First-principles data

| formula | space group | system | theory | remark | vacuum work function [eV] |
|---|---|---|---|---|---|
| NbVCo2 intermetallic | P4/mmm | (110) slab, film 7.8 angstroms in thickness | PBEsol | - | 4.41 |
| Sc6Ru5Sn intermetallic | Immm | (001) slab, film 6.8 angstroms in thickness | HSE06 | - | 3.98 |
| Cr5Ir intermetallic | P4/mmm | (110) slab, film 4.0 angstroms in thickness | optB88-vdW | doubtful | 4.75 |
| V4Mo intermetallic | R-3m | (0001) slab, film 13.0 angstroms in thickness | HSE06 | - | 3.87 |